Sc<sub>3</sub>Sn (No. 194) / HSE06 / V/N 22.9 Å³/atom
LiCuGa2Se4 (I-4), +0.75% uniaxial strain along [110] / PBEsol / lowest zone-center optical phonon frequency (negative if imaginary) 62.98 cm-1
LaTiSi (P4/nmm) / PBEsol / polarization-averaged intraband plasma energy 2.966 eV / unscreened plasma energy in the basal plane 3.055 eV / c-axis unscreened plasma energy 2.779 eV / mean ρ<sub>0</sub> × λ over crystal directions 13.32 10⁻¹⁶ Ω m² / basal-plane resistivity scaling figure of merit (ρ<sub>0λ</sub>) 12.61 10⁻¹⁶ Ω m² / (ρλ)_c 15.02 10⁻¹⁶ Ω m²
Ca<sub>4</sub>SeSF<sub>4</sub> (No. 12) / SCAN+rVV10 / calculated energy band gap 3.41 eV
GdZn2Al2 (I4/mmm) / HSE06 / net magnetization 1.43 μB per atom
Ca<sub>2</sub>BiSbO<sub>6</sub> (No. 12), using the Ca<sub>2</sub>InSbO<sub>6</sub> cell parameters / PBEsol / lowest zone-center optical phonon frequency (negative if imaginary) -83.00 cm-1
Hf<sub>2</sub>RhAu<sub>3</sub> (No. 99) / r2SCAN / ΔE<sub>f</sub> -0.72 eV/atom
L12 Fe<sub>3</sub>Ga, shear strain of +1.5% between the [001] and [110] directions / HSE06 / net magnetization 2.09 μB per atom